Simulation summary

With HSE06, we obtain for In vacancy with added H near the amorphous HfO<sub>2</sub>/amorphous In<sub>3</sub>GaZn<sub>2</sub>O<sub>8</sub> interface (3.2 Å into the a-In<sub>3</sub>GaZn<sub>2</sub>O<sub>8</sub> from interface 1) (remark: one site in one model; not checked against measurements) a binding energy of H relative to interstitial H at 6.3 Å into the amorphous In<sub>3</sub>GaZn<sub>2</sub>O<sub>8</sub>, positive for bound, E<sub>F</sub> at the a-In<sub>3</sub>GaZn<sub>2</sub>O<sub>8</sub> midgap of 0.64 eV and a binding energy relative to interstitial H 6.3 Å into amorphous In<sub>3</sub>GaZn<sub>2</sub>O<sub>8</sub>, bound positive, Fermi level at the amorphous In<sub>3</sub>GaZn<sub>2</sub>O<sub>8</sub> conduction band edge of 1.32 eV.